Simulation summary

With DFT-HSE06, we obtain for MnMgP2O7 [P-1] a calculated E_g of 5.2 eV. With DFT-r2SCAN, we obtain for intermetallic Ti6CuBi2 [P-62m] a ΔH_f of -0.2 eV atom⁻¹. With DFT-r2SCAN, we obtain for intermetallic Ni2PdAl3 [P4/mmm] a bulk modulus B_0 of 175 GPa. With r²SCAN+rVV10, we obtain for Nb2SeS3 [P3m1] a ΔH_f of -1.2 eV atom⁻¹. Calculations on intermetallic HfMnZn17 [R3m] with DFT-r2SCAN yield a magnitude of the Mn quadrupole coupling constant of 22.8 MHz and a highest-frequency Mn NQR line of 6.84 MHz. Calculations on intermetallic VMo3Cr4 [Pmmm] with DFT-r2SCAN yield a minimum Mo–Cr interatomic distance of 2.57 Å and a minimum V–Cr interatomic distance of 2.58 Å. With DFT-r2SCAN, we obtain for Ti4Zn2O (titanium zinc oxide) [Fd-3m] a small-sphere absorption in water over the 400–700 nm range of 13 μm²/μm³ and a small-sphere absorption in water over the 700–1350 nm range of 4.7 μm²/μm³. With DFT-r2SCAN, we obtain for intermetallic ZnGa8Al5 [I-4] a ρλ figure of merit along the worst transport axis of 14.2 ×10⁻¹⁶ Ω m².